formula, case, theory, nearest-neighbor distance from the molecule's F to surface W [angstrom], h(W) of the precursor above the uppermost heavy atom of the unperturbed layer [angstrom], net charge of the adsorbed molecule by Bader charge analysis [e]
"W (110), bare", "WF6 adsorbed on a full inhibitor layer of aniline (bound by aniline → C6H6N* + ½ H2; 2.7 per nm²), less one molecule per cell,, A = 1.48 nm² per cell", r2SCAN+rVV10, 2.06, 0.1, -1.90